Simulation summary

Calculations on Br2 In1 P2 V1 (No. 187) (-1% uniaxial strain along [1-100]) with PBE+D3(BJ) yield a volume of 23 Å³/atom.
Calculations on Al1 Hf2 O8 V1 (No. 82) (+3.6% biaxial strain in the (001) plane) with GGA-PBE yield a volume of 11 Å³/atom.